Simulation summary

r2SCAN+rVV10 gives MoCl5 adsorbed on a full inhibitor layer of aniline (bound by aniline → aniline*; 1.3 per nm²), less one molecule per cell, on clean Ir(111) surface (1.59 nm² cell) a d_min(Cl_molecule–Ir_surface) of 2.41 Å, a d_min(Mo_molecule–Ir_surface) of 2.51 Å, a precursor Mo height above the top non-hydrogen atom of the undisturbed layer of 0.0 Å and a net QTAIM (Bader) charge of the adsorbed species of -0.78 e.